Simulation summary

| Formula | Symmetry | Theory | Remark | Result |
|---|---|---|---|---|
| Ca7IrN6 | Ibam | r²SCAN shifted to the HSE06 gap | - | calculated absorption onset relative to the band gap 0.02 eV; threshold energy for direct absorption of 10 per micrometer 1.30 eV; α$_{direct}$ at λ = 589 nm 9.8 per μm; ideal solar cell efficiency η (thickness L = 0.5 μm, direct absorption) 32.1 % |
| K3Pr2DyTe6 | C2/m | DFT-HSE06 | 4f levels left out | calculated smallest direct band-gap energy E$_{g}$,dir 2.46 eV; calculated band gap including spin-orbit coupling 1.59 eV; calculated smallest same-k valence-to-conduction gap with SOC 2.34 eV |
| Ba$_{7}$Sb$_{3}$O$_{2}$ | I4/mmm | r²SCAN+rVV10 | - | electric field gradient V$_{zz}$ at O 2.54 ×10²¹ V/m²; O-site field-gradient asymmetry parameter 0.00; O quadrupolar coupling constant C$_{Q}$ (absolute value) 1.57 MHz; highest ν$_{NQR}$(O) 0.472 MHz |
| Ra$_{2}$CaNpO$_{6}$ | C2/m | r²SCAN+U | - | modulus of the Np atomic spin moment with SO coupling 0.98 Bohr magnetons |